NH₂/NH-terminated β-Si₃N₄(0001) (6.0 and 6.0 nm⁻², respectively), reaction N-H* + N-Ta(NMe2)4* → (N)2Ta(NMe2)3* + HNMe2 (later ligand exchange; following N-H* + Ta(NMe2)5 → N-Ta(NMe2)4* + HNMe2; the grafted Ta is bonded to one NH of the surface), simulation cell of area 1.50 nm²
functional: r2SCAN+rVV10
remark: may be largely strain
slab HOMO energy vs. vacuum after reaction (any gas-phase product removed): -4.21 eV
vacuum-referenced LUMO level of the slab after the step and desorption of any gaseous product: -1.51 eV
Δμ_⊥ per cell after the step vs. the surface before it (positive outward, any gas product removed): 0.21 e Å